- barium-doped TiO₂ anatase (1 Ba in place of titanium and 1 vacant oxygen site in 16 formula units), stress-free P1 structure, lowest-energy arrangement identified, parent anatase axes, a ≤ b: DFT-PBEsol (remark: the same calculation in PBEsol on the r2SCAN+rVV10 structure missed its lab check; the anatase cell is partly reconstructed) optical permittivity along a 6.51, optical permittivity along b 6.18, optical permittivity along c 5.92
- surface-bound H₂O on silicon-terminated Mo₅Si₃(110): r2SCAN+rVV10//rev-vdW-DF2 (remark: the same calculation in rev-vdW-DF2 missed its lab check on binding energies) harmonic free energy of adsorption at 10 Pa (200 °C) 0.55 eV, harmonic free energy of adsorption at 10 Pa (300 °C) 0.76 eV, harmonic free energy of adsorption at 10 Pa (400 °C) 0.97 eV
- monoclinic HfO2 [P21/c], interstitial B, net spin 0 μB at charge +1 and 1 μB at charge 0: hybrid DFT (HSE06) (remark: one charge is never the lowest (negative U); from an extrapolated curve; such barriers missed their lab check, and real ones can be far lower) classical capture barrier from the configuration-coordinate curves (electron capture at charge +1) 0.02 eV, Marcus capture barrier (electron capture at charge +1) 0.05 eV
- reduced-density amorphous InGaZnO₄ (ρ = 5.24 g cm⁻³), In atom (bonded to 6 O at 2.08 to 2.63 Å), non-defective cell, melt-quench realization 1: LAK on r2SCAN geometries (remark: such values missed their lab check, which had only other elements; a learned potential made the glass; the sign means little, as η is near 1) quadrupole coupling C_Q of ¹¹⁵In 206 MHz
- ordinary-density a-SiO₂ constructed with a bond-switching algorithm, one CO molecule: r2SCAN on r2SCAN+rVV10 geometries (remark: not checked against measurements; the glass is a bond-switching model) solution energy at the lowest site (from the free gas, negative if bound, median over 5 cells) -0.08 eV
- the reaction CHC* → CH* + C* on Ru(0001) precovered with 3.9 CO per nm², 1.02 nm² cell: RPBE//rev-vdW-DF2 activation barrier from the adsorbed reactant 1.00 eV, reverse activation barrier from the separately adsorbed products 1.12 eV, energy of the transition state less that on the clean surface, both relative to the gas 0.25 eV
- SiCl4 adsorbed on hydroxylated wurtzite ZnO(0001), with 5.6 bridging OH per nm², coverage 0.92 per nm², intact: RPA+rSE@PBEsol//r2SCAN+rVV10 (remark: not checked against measurements; the slab has an unscreened polarization field; at best metastable, as a reacted form is lower in r2SCAN+rVV10; a bond of the surface opens) adsorption energy (negative if bound) -1.66 eV
- (010) 180° domain wall in orthorhombic Pca21 Hf₀.₈₇₅Ti₀.₁₂₅O₂, tetragonal distortion pattern reversed across the wall, polar layers aligned, Pbca-like at the wall, single random configuration of 168 sites: r2SCAN+rVV10 lattice constant a (of a single domain) 5.211 Å, lattice constant b (of a single domain) 4.979 Å, lattice constant c (of a single domain) 5.015 Å
- gaseous Ru(OAc), name: (acetato)ruthenium: CCSD(T)//ωB97X-D3(BJ) (remark: not checked against measurements; not a one-electron transition, so may not be a spectrum's first strong band) vertical electron affinity 1.05 eV, anion vertical detachment energy 1.42 eV
- amorphous InZnO_x (In/Zn = 1/5), O atom (bonded to 1 In and 3 Zn; 3.57 Å from the defect) at an O vacancy (charge 0; the missing O was bonded to 4 Zn; nearest metals Zn at 1.4 Å, Zn at 1.7 Å, Zn at 2.1 Å, Zn at 2.5 Å and Zn at 3.6 Å): DFT (r2SCAN) (remark: not checked against measurements; a learned potential made the glass; with the core hole its sign may differ) initial-state O 1s binding-energy shift (relative to its element's mean in the defect-free film) -0.02 eV, initial-state O 1s binding-energy shift (relative to the same atom without the defect) -0.02 eV
- gas-phase dissociative ionization e⁻ + RuCpH(CO) → RuCp(CO) + H⁺ + 2 e⁻: PBE0-D3(BJ)//ωB97X-D3(BJ) (remark: not checked against measurements) thermochemical threshold energy at 0 K 16.52 eV
- 4H-SiC:Te (P63mc, [Te] = 1.0×10²¹ cm⁻³, 2.08% of Si sites), periodic array of neutral dopants, site beside 4 C (hexagonal), at the undoped r2SCAN lattice, a competing form, moved to the site beside 4 C (quasi-cubic), site symmetry m: DFT (r2SCAN) (remark: not checked against measurements) energy relative to the preferred form with site symmetry 3m 0.03 eV, mean nearest-neighbor distance of Te 2.136 Å, shortest nearest-neighbor distance of Te 2.101 Å, longest nearest-neighbor distance of Te 2.227 Å, displacement of Te from the lattice site 0.36 Å